{"formula": "InAlN2", "sg": "P3m1", "case": "(11-20) face, 8.2 Å thin film", "xc": "PET-OMAD-S (machine-learned potential)", "surface energy σ [J/m2]": 1.48}
{"formula": "Ca2SbBr", "sg": "P-6m2", "case": "(11-20) face, 5.3 Å thin film", "xc": "AM05", "surface energy σ [J/m2]": 0.31}
{"formula": "TaWMo2Si8", "sg": "Cmm2", "case": "(010) face, 7.9 Å thin film", "xc": "r²SCAN+rVV10", "remark": "doubtful: it includes the strain energy of another functional's geometry", "surface energy σ [J/m2]": 2.59}
{"formula": "hafnium(IV) oxide (HfO2)", "sg": "P42/nmc", "case": "(100) face, 3.6 Å thin film", "xc": "DFT-PBE", "remark": "doubtful: it includes the strain energy of another functional's geometry", "surface energy σ [J/m2]": 0.94}
{"formula": "dimanganese boride (Mn2B)", "sg": "I4/mcm", "case": "(101) face, 6.4 Å thin film", "xc": "DFT (r2SCAN)", "remark": "doubtful: it includes the strain energy of another functional's geometry", "surface energy σ [J/m2]": 3.75}
{"formula": "CoAgCu", "sg": "P3m1", "case": "(11-20) face, 6.6 Å thin film", "xc": "MACE-MPA-0 (machine-learned potential)", "remark": "not the ground state", "surface energy σ [J/m2]": 1.08}
{"formula": "AlNO4", "sg": "I-4", "case": "(100) face, 9.2 Å thin film", "xc": "DFT-PBEsol", "remark": "doubtful: it includes the strain energy of another functional's geometry", "surface energy σ [J/m2]": -0.59}
{"formula": "InScO3", "sg": "C2/m", "case": "(100) surface, 11.5 Å film", "xc": "DFT-PBEsol", "surface energy σ [J/m2]": 0.99}
{"formula": "Pt2Si3", "sg": "P63/mmc", "case": "(11-20) face, 5.9 Å thin film", "xc": "DFT-PBE", "surface energy σ [J/m2]": 1.18}
{"formula": "HfTiSi4", "sg": "P2/c", "case": "(001) face, 9.1 Å thin film", "xc": "SevenNet-0 (machine-learned potential)", "surface energy σ [J/m2]": 1.28}
{"formula": "WMoN", "sg": "I41md", "case": "(110) face, 4.5 Å thin film", "xc": "DFT-PBEsol", "surface energy σ [J/m2]": 3.08}
{"formula": "trirutile magnesium antimonate", "case": "(100) face, 9.4 Å thin film", "xc": "DFT-PBE", "remark": "doubtful: it includes the strain energy of another functional's geometry", "surface energy σ [J/m2]": 1.12}
{"formula": "HfSiC2", "sg": "P63mc", "case": "(10-10) face, 8.8 Å thin film", "xc": "DFT-PBE", "surface energy σ [J/m2]": 1.52}
{"formula": "Ru2GeSi", "sg": "P21", "case": "(100) face, 9.6 Å thin film", "xc": "DFT-PBE", "surface energy σ [J/m2]": 1.76}
{"formula": "ScInN2", "sg": "P3m1", "case": "(11-20) face, 5.3 Å thin film", "xc": "DFT-PBEsol", "surface energy σ [J/m2]": 1.60}
{"formula": "hcp yttrium", "sg": "P63/mmc", "case": "(11-20) face, 3.6 Å thin film", "xc": "DFT (r2SCAN)", "remark": "doubtful: it includes the strain energy of another functional's geometry", "surface energy σ [J/m2]": 1.09}